DFT results

Formula; Space group; Case; Method; Remark; Result
Y4Ti3GeO14; R-3m, No. 166; Ti-on-Ge antisite defect; r2SCAN with HSE06 band edges; further charges may be stable; "unpaired electrons (charge +3) 1; unpaired electrons (charge 0) 0.00"
SrVO2(SeO3)F; Pbca; Ni on V's site; r2SCAN with HSE06 band edges; further charges may be stable; "unpaired electrons (charge +3) 0.00; unpaired electrons (charge +1) 2; unpaired electrons (charge -1) 2; unpaired electrons (charge -3) 2"
γ-tantalum oxynitride; -; Co-on-Ta substitution, site 4i at 0.19 0 0.8; r2SCAN with HSE06 band edges; -; "unpaired electrons (charge +2) 0.00; unpaired electrons (charge +1) 1; unpaired electrons (charge 0) 2; unpaired electrons (charge -1) 1; unpaired electrons (charge -2) 0.00; unpaired electrons (charge -3) 3"
Mg2Ga2SeS4; P-3m1, No. 164; Fe-on-Mg substitution; r2SCAN+rVV10 with HSE06 band edges; -; "unpaired electrons (charge +1) 5; unpaired electrons (charge 0) 4"
Na2PdP2O7; C2/c; Pd vacancy; r2SCAN with HSE06 band edges; further charges may be stable; "unpaired electrons (charge -1) 1; unpaired electrons (charge -2) 0.00"
ordered inverse spinel magnesium orthotitanate; -; Ti interstitial; r2SCAN with HSE06 band edges; -; "unpaired electrons (charge +4) 0.00; unpaired electrons (charge +3) 1; unpaired electrons (charge +2) 2; unpaired electrons (charge +1) 1"
La2SiO5; P21/c; interstitial La; r2SCAN with HSE06 band edges; -; "unpaired electrons (charge +3) 0.00; unpaired electrons (charge +2) 1; unpaired electrons (charge +1) 2; unpaired electrons (charge 0) 1; unpaired electrons (charge -2) 1"
half-Heusler TaRuSb; -; Sb-site vacancy; r2SCAN with HSE06 band edges; further charges may be stable; "unpaired electrons (charge +1) 0.00; unpaired electrons (charge 0) 1; unpaired electrons (charge -1) 2; unpaired electrons (charge -2) 1"
calcite-type indium borate; -; Mg-on-In substitution; r2SCAN with HSE06 band edges; further charges may be stable; "unpaired electrons (charge 0) 1; unpaired electrons (charge -1) 0.00"
BaGa2Ge2O8; P21/c; La on Ba's site; r2SCAN with HSE06 band edges; further charges may be stable; "unpaired electrons (charge +1) 0.00; unpaired electrons (charge 0) 1"
CuAlS2; P-4m2; N on S's site; r2SCAN with HSE06 band edges; further charges may be stable; "unpaired electrons (charge 0) 1; unpaired electrons (charge -1) 0.00"
RbZn4(BO3)3; P2/c; B vacancy, site 2f at 0.5 0.65 0.25; r2SCAN with HSE06 band edges; further charges may be stable; "unpaired electrons (charge +2) 1; unpaired electrons (charge +1) 0.00; unpaired electrons (charge 0) 1; unpaired electrons (charge -1) 0.00; unpaired electrons (charge -2) 1; unpaired electrons (charge -3) 0.00"
CaFe2O4-type CaCo2O4; -; N-on-O substitution, site 4c at 0.08 0.25 0.57; r2SCAN with HSE06 band edges; further charges may be stable; "unpaired electrons (charge 0) 1; unpaired electrons (charge -1) 0.00"
4H-tin disulfide; -; Fe-on-Sn substitution; r2SCAN+rVV10 with HSE06 band edges; -; "unpaired electrons (charge +1) 3; unpaired electrons (charge 0) 2; unpaired electrons (charge -1) 1"
Cu2CdGeSeS3; Cm, No. 8; N-on-S substitution, site 2a at 0.89 0 0.75; r2SCAN with HSE06 band edges; -; "unpaired electrons (charge 0) 1; unpaired electrons (charge -1) 0.00"
Ag2MgSnS4; I-4; Ag vacancy, site 2c at 0 0.5 0.25; r2SCAN with HSE06 band edges; further charges may be stable; "unpaired electrons (charge 0) 1; unpaired electrons (charge -1) 0.00"